Calculated properties

1. 3C-SiC (space group F-43m), Pt on C's site, neutral, 1e20 defects/cm³, 300 K, relaxation-time approximation: r2SCAN + T-matrix and Boltzmann transport (remark: this method missed its lab check) phonon frequency (below which 50% of the heat is carried) 5.5 THz, phonon mean free path (below which 50% of the heat is carried) 100 nm
2. GaN, Alᵢ center, BTE-RTA, T = 300 K, q = +3, n_def = 1e20 cm⁻³, carrier-phonon scattering not included: r2SCAN + T-matrix and Boltzmann transport (remark: this method missed its lab check on dopants that give free carriers; the defect's scattering is probably a little low) phonon frequency (below which 50% of the heat is carried) 1.5 THz, phonon mean free path (below which 50% of the heat is carried) 1100 nm
3. β-Ga₂O₃, V_O, RTA at 300 K, 1×10²⁰ cm⁻³ defects in the +2 charge state, three-coordinate oxygen site bonded to two octahedral gallium atoms, without scattering by free carriers: r2SCAN + T-matrix and Boltzmann transport (remark: this method missed its lab check on dopants that give free carriers; the defect's scattering is probably a little low; a lower structure may have been missed; this charge state may not be the stable one) phonon frequency (below which 50% of the heat is carried) 2.0 THz, phonon mean free path (below which 50% of the heat is carried) 61 nm
4. C (space group Fd-3m), Ge on C's site, neutral, 1e20 defects/cm³, 300 K, relaxation-time approximation: HSE06 (partly with r2SCAN force constants) + T-matrix and Boltzmann transport (remark: the same calculation in r2SCAN missed its lab check) phonon frequency (below which 50% of the heat is carried) 5.6 THz, phonon mean free path (below which 50% of the heat is carried) 720 nm
5. MgO, Sb_Mg center, BTE-RTA, T = 300 K, q = +3, n_def = 1e20 cm⁻³, carrier-phonon scattering not included: HSE06 (partly with r2SCAN force constants) + T-matrix and Boltzmann transport (remark: the same calculation in r2SCAN missed its lab check on dopants that give free carriers; the defect's scattering is probably a little low) phonon frequency (below which 50% of the heat is carried) 5.9 THz, phonon mean free path (below which 50% of the heat is carried) 25 nm
6. AlN, Sr_Al center, BTE-RTA, T = 300 K, q = -1, n_def = 1e20 cm⁻³, carrier-phonon scattering not included: PBEsol (partly with r2SCAN force constants) + T-matrix and Boltzmann transport (remark: the same calculation in r2SCAN missed its lab check on dopants that give free carriers; the defect's scattering is probably a little low) phonon frequency (below which 50% of the heat is carried) 6.1 THz, phonon mean free path (below which 50% of the heat is carried) 50 nm
7. zinc blende GeSi (space group F4̄3m, no. 216), Au_Ge center, ordered structure, -1 charge state, defect concentration 1×10²⁰ cm⁻³, 300 K, RTA, electron-phonon scattering neglected: r2SCAN + T-matrix and Boltzmann transport (remark: this method missed its lab check on dopants that give free carriers; rough, as its electronic state depends on the k-points; the real, disordered material conducts heat much less well; sensitive to a small gap between the defect's levels) phonon frequency (below which 50% of the heat is carried) 2.4 THz, phonon mean free path (below which 50% of the heat is carried) 66 nm
8. GaInO₄Zn (space group R3m, no. 160), Al_Ga center, ordered crystal model, 1E20/cm3 uncharged defects, 300 K, relaxation-time approx.: PBEsol (partly with r2SCAN force constants) + T-matrix and Boltzmann transport (remark: the same calculation in r2SCAN missed its lab check; the real, disordered material conducts heat much less well) phonon frequency (below which 50% of the heat is carried) 1.7 THz, phonon mean free path (below which 50% of the heat is carried) 180 nm
9. c-BN, Si_N center, RTA at 300 K, q = +2, S = 3/2, n_def = 1×10²⁰ cm⁻³, without phonon–carrier scattering: r2SCAN + T-matrix and Boltzmann transport (remark: this method missed its lab check on dopants that give free carriers; the defect's scattering is probably a little low; leaves out scattering by the defect's spin or reorientation) phonon frequency (below which 50% of the heat is carried) 6.4 THz, phonon mean free path (below which 50% of the heat is carried) 410 nm
10. zinc blende AsB, Ge_As center, BTE-RTA, T = 300 K, q = -1, n_def = 1e20 cm⁻³, carrier-phonon scattering not included: r2SCAN + T-matrix and Boltzmann transport (remark: this method missed its lab check on dopants that give free carriers; the change in the bonds probably reaches beyond the atoms calculated) phonon frequency (below which 50% of the heat is carried) 5.4 THz, phonon mean free path (below which 50% of the heat is carried) 600 nm
11. Si, Mo_Si center, charge q = 0, 2S = 2, n_def = 1×10²⁰ cm⁻³, T = 300 K, BTE-RTA: r2SCAN + T-matrix and Boltzmann transport (remark: this method missed its lab check; leaves out scattering by the defect's spin or reorientation) phonon frequency (below which 50% of the heat is carried) 1.5 THz, phonon mean free path (below which 50% of the heat is carried) 1200 nm
12. InP, Al_In center, 1e20 neutral defects per cm³ at 300 K, in the relaxation time approximation: HSE06 (partly with r2SCAN force constants) + T-matrix and Boltzmann transport (remark: the same calculation in r2SCAN missed its lab check) phonon frequency (below which 50% of the heat is carried) 1.3 THz, phonon mean free path (below which 50% of the heat is carried) 580 nm
13. beta-N₄Si₃ (space group P6₃/m, no. 176), Fe_Si center, RTA at 300 K, q = -1, S = 5/2, n_def = 1×10²⁰ cm⁻³, without phonon–carrier scattering: HSE06 (partly with r2SCAN force constants) + T-matrix and Boltzmann transport (remark: the same calculation in r2SCAN missed its lab check on dopants that give free carriers; the defect's scattering is probably a little low; leaves out scattering by the defect's spin or reorientation; this method makes the pure crystal's conductivity far too high) phonon frequency (below which 50% of the heat is carried) 3.2 THz, phonon mean free path (below which 50% of the heat is carried) 420 nm